formula; space group; case; method; remark; result
CaHfIrZn; F-43m; (110) surface, 4.7 Å film; DFT-PBEsol; -; work function 3.05 eV
rhombohedral GeSb2S4; R3m, #160; neutral Sb self-interstitial, 28-atom supercell, elemental reference states; DFT (LDA); doubtful: it includes the strain energy of another functional's geometry; defect formation energy 1.56 eV